First-principles data

| formula | system | functional | remark | initial-state part of the N 1s shift (relative to the substrate's own line) [eV] |
|---|---|---|---|---|
| β-Si₃N₄(0001) surface with 6.0 NH₂ and 6.0 NH groups per nm² | N atom (in NH; bonded to H, and to N of the surface; accepting an H bond from N) of reacted atomic N (turned into NH (with H from the slab, on N)), adsorption density 0.67 nm⁻² | r²SCAN ΔSCF on r²SCAN+rVV10 geometries | its lab check passed, but had no case like this; other products may be lower; about the mean of a spin-split line | 1.81 |